DFT results

formula	system	method	remark	electron affinity (EA) [eV]
ZrSnS2Se2	sheet	HSE06	doubtful	6.08